First-principles data

We ran HISS on La6P3As2Bi (space group P-1) and found that its theoretical gap between filled and empty levels is 0.000 eV.

We ran vdW-DF3-opt2 on PtSn2S3Se3 (space group P3m1) and found that its theoretical gap between filled and empty levels is 0.000 eV.